## BiSbTe3 [P2/m], Nb on Sb's site, an ordered alloy
DD-RSH-CAM results
r_min(Nb–Te), charge state q = -1: 2.87 Å
distance of the Nb atom from the lattice site, charge -1: 0.14 Å